Computed values

r2SCAN+rVV10 gives a Fm3̄m Pt (111)/P4₂/m La₂Pd₂O₅ (110) junction a d_min (film–substrate) of 2.05 Å and an interface dipole Δ of 2.65 eV.

r2SCAN+rVV10 predicts that a Pm3̄m YAg (110)/P2₁/m HfS₃ (001) junction has a d_min (film–substrate) of 2.83 Å and an interface dipole Δ of -1.30 eV.

r2SCAN+rVV10 gives a P6₃/mmc Sr (101̄1)/Ibam SiSe₂ (010) junction a d_min (film–substrate) of 2.90 Å and an interface dipole Δ of -1.55 eV.

r2SCAN+rVV10 gives a Fm3̄m Au (111)/Pm3̄m LaZn (111) junction a d_min (film–substrate) of 2.49 Å.